Formula; Space group; Method; Excess of the smallest direct bandgap over the fundamental bandgap at the DD-r2SCANH level [eV]
MoMgCa₂O₆; P2₁/c; DD-r2SCANH with spin-orbit coupling; 0.06
ZnMgSeS; P3m1; DD-r2SCANH with spin-orbit coupling; 0.00